At the r2SCAN+rVV10, from the optical spectrum level, CrB-type CaSi [Cmcm] shows a conduction-electron plasma energy of 2.74 eV.